Simulation summary

DFT-r2SCAN run on K2ScIO6 (R-3m) finished: nearest neighbours (I–O) = 1.88 Å, nearest neighbours (Sc–O) = 2.04 Å, nearest neighbours (K–O) = 2.68 Å